Computed values

With PBE+U, we obtain for Ba3Sr2Cr5O15 (barium strontium chromium oxide) [Cmmm] a unit cell dimension a of 5.598 Å, a lattice constant b of 27.96 Å and a c-axis lattice parameter of 3.906 Å.
With GGA-PBEsol, we obtain for Ga4AlAs5 (gallium aluminum arsenide) [Imm2] a harmonic average of the effective mass of holes over crystal directions of 0.100 m_e.